Calculated properties

Crystal	Space group	System	Method	Remark	Result
monoclinic HfO2	P21/c	In on Hf's site next to Lu on Hf's site, charge -1, spin 1/2, about C1 symmetry, nucleus: O with 2 Hf at 2.01 to 2.03 Å and 1 Lu at 2.25 Å, 2.79 Å from the atom with the most spin	r²SCAN on HSE06 geometries	this charge is never the stable one; in a test radical the isotropic part was over 25% off the all-electron value	¹⁷O A_iso -5.79 MHz; anisotropic ¹⁷O hyperfine coupling constant b (A∥ = a + 2b) -7.06 MHz
beta-Ga2O3	C2/m	interstitial Ni, charge +2, 2 unpaired electrons, no free-carrier scattering, 1e20 defects/cm³, averaged over directions	HSE06 (partly with r²SCAN force constants) + T-matrix and Boltzmann transport	the same calculation in r2SCAN missed its lab check on dopants that give free carriers; the defect's scattering is probably a little low; leaves out scattering by the defect's spin or reorientation	lattice thermal conductivity (T = 300 K, boundary mean free path Λb = 20 nm) 4.48 W m⁻¹ K⁻¹; lattice thermal conductivity (T = 300 K, boundary mean free path Λb = 100 nm) 6.72 W m⁻¹ K⁻¹; lattice thermal conductivity (T = 300 K, boundary mean free path Λb = 1000 nm) 10.0 W m⁻¹ K⁻¹
[Ba(C10H12N2O8)(H2O)2]2- (solvent: water)	-	roughly dodecahedral, singlet, ligand bound by 2 amine N and 4 carboxyl O; ligand, in any protonation state: ethylenediaminetetraacetate	B3LYP-D4/C-PCM with no outer waters	-	smallest bond length r(Ba–O) to a ligand carboxyl group 2.682 Å; longest Ba–O(carboxyl) bond length 2.800 Å; shortest Ba–amine N bond distance 2.943 Å; longest Ba–N bond to the ligand's amino group 2.959 Å; shortest Ba–O(water) distance 2.854 Å; longest Ba–water bond distance 2.945 Å
S-treated OSi2≡Si dangling bond near the interface of the HfO2/SiO2 bilayer on Si(001)	-	0.6 Å into the Si from interface 1, the upper (001) face of Si against SiO2	DFT-HSE06	one site in one model; one charge is only metastable; a lower structure may be missing; the passivant also bonds to other atoms; a nearby site is lower; a lower state of another sort isn't counted; its rebonding leaves an atom further out short of a bond; this method missed its lab check	trap energy ET − EV for the +1/0 transition, referenced to the Si valence band -0.31 eV
VSi2	P6222	interstitial He, most stable site, He next to 1 V and 2 Si	DFT-r2SCAN	-	closest He-V contact 1.70 Å; closest He-Si contact 1.89 Å; He offset from the nearest ideal Si position 1.43 Å
cubic In2O3	-	In-site Fe (Fe_In), S6-symmetric In site, charge +1, 4 unpaired electrons	DFT-r2SCAN	-	on-site spring constant k_min of iron in the most compliant direction 9.3 eV/Å²; on-site force constant of Fe along the intermediate principal axis 18.9 eV/Å²; maximum principal value of the onsite force-constant tensor Φii of the iron atom 21.6 eV/Å²
WF6 on hydroxylated α-Al2O3(0001) (5.1 terminal OH, 5.1 bridging OH per nm²)	-	coverage 0.73 per nm², intact	RPBE-D3//r²SCAN+rVV10	not checked against measurements; at best metastable, as a reacted form is lower in r2SCAN+rVV10	adsorption energy (negative if bound) -0.59 eV
iridium (Ir)	#225	I randomly substituted for Ir, 5.8 per 100 lattice sites	DFT-PBEsol	-	typical nearest-neighbour I–I separation 3.54 Å; typical separation of I from its nearest Ir neighbour 2.69 Å; typical nearest-neighbour Ir–Ir separation 2.68 Å
otherwise clean Si0.5Ge0.5(001)-2×1, strained to the lattice of Si (−2.0%)	-	reaction NH* → N* + H* (decomposition of an adsorbed fragment; the group's H moves to a surface Ge atom that is two bonds from its site) bridging the two atoms of one dimer (Si and Si), 2.36 nm² cell	r²SCAN+rVV10	this method missed its lab check on barriers; one random arrangement of the alloy	activation barrier 1.99 eV; reverse activation barrier Ea(rev) 1.80 eV
the aqueous conversion of [Ge(C3H2O4)2(OH)(H2O)]⁻ (octahedral, singlet, ligand bound by 4 carboxyl O) to [Ge(C3H2O4)(C3H3O4)(OH)2]⁻ (trigonal bipyramidal, singlet, ligand bound by 3 carboxyl O, protonated at carboxyl O)	-	balanced by liquid water; ligand, in any protonation state: malonate	r²SCAN-D4/SMD//B3LYP-D4 with no outer waters	not checked against measurements	Gibbs energy change under standard-state conditions at 25 °C 3.5 kJ/mol
V_Se with an added N in the near-interface region of amorphous Al2O3 on a WSe2 monolayer	-	1.6 Å into the monolayer WSe2 from interface 1	HSE06+D3(BJ)	one site in one model; shallow levels aren't counted; includes a wider rearrangement of the stack	lowest-energy charge state when the Fermi level lies at the monolayer WSe2 valence-band edge 0.00 e; most stable charge state for EF at the CBM of single-layer WSe2 -1 e
SiO2 on Si0.75Ge0.25(001) biaxially strained to the Si lattice constant	-	Ge atom (bonded to 3 Si at 2.34 to 2.38 Å and 1 Ge at 2.42 Å; 2.4 Å from the defect's centre; 4.8 Å into the Si0.75Ge0.25 from the interface) at a Si vacancy (charge -1; spin moment 1 μB; 3.4 Å into the Si0.75Ge0.25 from the interface) in a stack	PBEsol ΔSCF on HSE06 geometries	atoms' shifts narrowly missed their lab check; one small model of the interface; the alloy is an ordered stand-in; atoms move off their sites; a bond of the stack has broken; the defect has rebonded away from its first site	contribution of initial-state effects to the germanium 2p XPS shift compared with the same atom without the defect -0.35 eV; final-state (screening) contribution to the Ge 2p binding energy shift relative to the same atom in the defect-free structure -0.03 eV
gas-phase reaction Mo(MeCp)(CO)(NO) + Si(NH2)(OSiH3)3 → MoH(NHSi(OSiH3)3)(MeCp)(CO)(NO)	-	second reactant: a molecular model of an amino group on oxide; surface modeled: silicon oxynitride	PW6B95-D3(BJ)//ωB97X-D3(BJ)	not checked against measurements; the path may end in a higher isomer of the product	molar reaction enthalpy ΔrH at T = 298 K -89.6 kJ/mol
the reaction SiFI3* → SiFI2* + I* on Co/Si-terminated CoSi2(110)	-	-	RPBE//rev-vdW-DF2	not checked against measurements	surface reaction energy ΔE, each adsorbate in its own cell -1.30 eV
loss of one H atom from adsorbed NH3 to the Ru(0001) surface, leaving NH2* and H*, at a PF3 precoverage of 2.9 per nm²	-	1.02 nm² cell	harmonic transition-state theory on RPBE//rev-vdW-DF2	any barrier to entering the layer is left out	log10 of the reactive sticking probability at 300 °C, assuming no blocking by the layer -8.1
the aqueous cleavage of the Si-N bond of Si(CH3)(NH2)2-NHSiH3 (a cluster model of SiCN) by HF with H3PO4	-	3 further explicit waters, etchant at 1 mol/L, its parts already together, an alternative to the lowest path found, associative path	r²SCAN-D4/SMD//B3LYP-D4	this method missed its lab check; ωB97M-V's Si-N barriers are far below those from measured etch rates	free energy of activation ΔG_act (25 °C, max. rise from reactants or any prior minimum) 45.5 kJ/mol